* Pca2₁ Hf0.5Zr0.5O2 with 6.25% Gd on cation sites, compensated by vacancies on 1.56% of O sites, on a (001) polar-phase template at 0% epitaxial strain, in its own energetically favored orientation, one Hf15Zr15Gd2O63 quasirandom configuration: r2SCAN+rVV10 mean Bader charge on Gd atoms 2.20 e, mean Bader charge on Hf atoms 2.73 e, mean Bader charge on Zr atoms 2.69 e, mean Bader charge on O atoms -1.36 e
* diffusion of the Co vacancy along the coincidence interface of Si-terminated CoSi2(111) with bcc Ta(110), coincidence lattice with 5:8 surface cells, θ = 24.7°, ε(Ta) = 0.5%, -1.5%: r2SCAN (remark: this method missed its lab check; an idealized interface) segregation energy relative to the same defect in bulk CoSi2 (negative = favourable) -1.08 eV
* bare Ge(100), with buckled dimers (p(2×2)), Si atom (bonded to N and 3 C) of intact adsorbed SiMe3(NMe2), coverage 0.78 per nm²: r2SCAN+rVV10 d(Si–N) 1.83 Å, shortest Si–C bond 1.86 Å, longest Si-C bond distance 1.87 Å, height z (z = 0 at the top heavy atom of the adsorbate-free surface) 2.9 Å
* gas-phase CFClBrI fragmenting into CFBrI and atomic chlorine: CCSD(T)//ωB97X-D3(BJ) (remark: not checked against measurements) bond cleavage energy at 0 K 3.13 eV